Computed values

Si (Fd-3m) with Ti on 0.781% of the Si sites (3.9×10²⁰ cm⁻³) (periodic array of neutral dopants, at the undoped r2SCAN lattice, no spin-orbit coupling) was studied in TASK on r²SCAN geometries (remark: the same calculation in HSE06 missed its lab check), where its theoretical doping-induced band gap change between the host-like band edges equals -0.037 eV.
A C atom (bonded to 3 H and Al; one of 2 alike) of intact adsorbed AlMe3 on bare a-Al2O3 (areal coverage of 0.90 per square nanometer) was studied in PBEsol ΔSCF on r²SCAN+rVV10 geometries (remark: its lab check passed, but had no case like this; one small patch, and a learned potential made the glass; at best metastable, as a reacted form is lower), where its C 1s BE (vs. E_vac of the adsorbate-free surface, one-point calibration to experiment) equals 289.03 eV.
The reaction Zr(CH3COO)2* + F* + CH3COOH(g) → Zr(CH3COO)3* + HF(g) at a top Zr atom (originally bonded to 6 F) on ZrF4 (β polymorph), (100) surface (lateral cell area of 1.54 nm²) was studied in r²SCAN+rVV10 (remark: not checked against measurements), where its ligand-uptake reaction energy equals -0.31 eV.
A Si atom (bonded to 1 H at 1.49 Å and 4 O at 1.67 to 1.75 Å; bonded to the added H; 3.5 Å into the amorphous SiO2 from the interface) at interstitial H (charge -1; 3.5 Å into the amorphous SiO2 from the interface) in a stack of nitrided SiO2 on the (11-20) face of 4H-SiC was studied in r²SCAN ΔSCF on HSE06 geometries (remark: atoms' shifts narrowly missed their lab check; one small model of the interface; the frozen core made Si's shifts 12% too large in test molecules), where its change in the same atom's Si 2p binding energy on introducing the defect equals -2.27 eV.
The recoil ejection of Ti from the surface of bare TiN(111), ending in Ti (kick along the outward normal to the Ti atom, which has 3 Ti-N bonds to the surface and is outermost, 0.93 nm² cell at 0 K) was studied in r²SCAN+rVV10 on r²SCAN geometries (remark: not checked against measurements; r2SCAN probably overstates the slab's magnetism; the free atom's calculated spin isn't the real one's), where its frozen-geometry removal energy E_rem of neutral Ti equals 7.07 eV.
a free-standing (110) film of 6 cation layers cut from rutile (P42/mnm) TiO2 (2×1 cell, bare, doped with 2 Sc for Ti and 1 O vacancy per 38 Å² cell, dopants in the outermost cation layer) was studied in LDA on r²SCAN+rVV10 geometries (remark: not checked against measurements), where its solution energy (taking up bixbyite Sc2O3 and giving off rutile TiO2) equals 0.653 eV per Sc and its doping-induced change in the vacuum level difference (dopant-side surface minus opposite surface) equals -0.62 eV.
A Zn atom (bonded to 4 O; 3.63 Å from the defect) at an O vacancy holding one H (charge -1; as H on metal; the missing O was bonded to 4 Zn; nearest metals Zn at 1.6 Å, Zn at 1.7 Å, Zn at 1.7 Å, Zn at 2.2 Å and Zn at 3.5 Å) in amorphous gallium zinc oxide with an atomic Ga:Zn ratio of 1:5 was studied in r2SCAN (remark: not checked against measurements; a learned potential made the glass; metals trap two of the electrons, and in HSE06 such forms are almost never as stable as charge +1; without the cell's charged background, about 0.2 eV higher per unit of positive charge; with the core hole its sign may differ), where its Zn 1s binding energy shift without final-state effects, relative to the Zn average in the defect-free film equals 0.08 eV and its initial-state chemical shift of the Zn 1s XPS binding energy from the same atom's defect-free value equals 0.12 eV.
A neutral Be atom on Ga's site in clean GaAs (111)B substrate with the (2×2) surface structure (1.66 nm² slab cell) was studied in rev-vdW-DF2//r²SCAN+rVV10 (remark: r2SCAN+rVV10 missed its lab check), where its subsurface segregation energy from layer 6 to layer 2, negative if favored equals 0.02 eV and its E(layer 4) − E(layer 6) equals 0.06 eV.
I/IrAl(110) (Al/Ir termination, Cl precoverage 7.8 nm⁻²) (simulation cell of 1.02 nm² in the surface plane) was studied in r²SCAN+rVV10//rev-vdW-DF2 (remark: the same calculation in rev-vdW-DF2 missed its lab check on clean surfaces; the layer rearranges into a higher form than its reference, and a lower one may exist), where its binding energy to the surface (negative if bound) equals -1.50 eV and its change in adsorbate binding energy from the clean surface (positive = weakened, negative = strengthened) equals 1.58 eV.
A surface W atom (bonded to 10 W, and to Si of the adsorbate; level with the adsorbate-free surface's top heavy atom; W-W 2.65 to 3.28 Å, W-adsorbate Si 2.42 Å) beside reacted SiI4 (split into Si (on W) and 4 × I (on W)) on adsorbate-free W(110) (areal coverage of 0.88 per square nanometer) was studied in PBEsol ΔSCF on r²SCAN+rVV10 geometries (remark: its lab check passed, but had no case like this; other products may be lower), where its W 4f7/2 BE (vs. EF, one-point calibration to experiment) equals 31.02 eV and its W 4f7/2 relative binding energy (substrate line set to zero) equals -0.37 eV.
Within HSE06 ΔSCF on r²SCAN geometries, an O atom (neighbours Ga at 1.87 Å (which has 4 O), Ga at 1.88 Å (4 O), Zn at 1.93 Å (4 O); 2.53 Å from the defect) at an O vacancy (charge 0; the missing O was bonded to 2 Ga and 1 Zn; nearest metals Ga at 1.6 Å, Ga at 1.6 Å, Zn at 2.3 Å, Ga at 2.9 Å and Ga at 3.2 Å) in amorphous gallium zinc oxide with an atomic Ga:Zn ratio of 5:1 (remark: not checked against measurements; a learned potential made the glass) is found to have an O 1s core-level shift (CLS) from the mean O binding energy in the pristine film of 0.32 eV.
An ordered monolayer of the amine C12H27N (R-NH2 → RNH2*, R = dodecyl) on bare tetragonal SrTiO3(001), SrO-ended (4.95 molecules per nm², 3 per cell) was studied in optB88-vdW on rev-vdW-DF2 geometries (remark: not checked against measurements), where its energy change per molecule on reaction of the gas with the uncoated surface (negative if energy is released) equals -2.14 eV.